Calculated properties

Ba2TiGe2O8 (barium titanium germanate) in Cmm2; GGA-PBEsol; calculated E_g (direct): 3.87 eV
hexagonal terbium indate in P63cm; revPBE; ΔE_f: -2.40 eV atom⁻¹